formula	space group	system	theory	result
As3GaIn2	C2/m	at 2 GPa	PET-MAD-S 1.6 (machine-learned potential)	volume 21.7 Å^3/atom
CuPdRh6	C2/m	C2/m order with 50% unlike pairs	HSE06 hybrid DFT	near-Fermi-level density of states (DOS, window half-width ≈ 0.4 eV) 0.901 states/eV per atom
F6PdRu	P-3	-	SevenNet-0 (machine-learned potential)	formation energy -1.40 eV per atom
C20H12F2N4O4	C2/c	-	rVV10	calculated minimum direct band gap 1.453 eV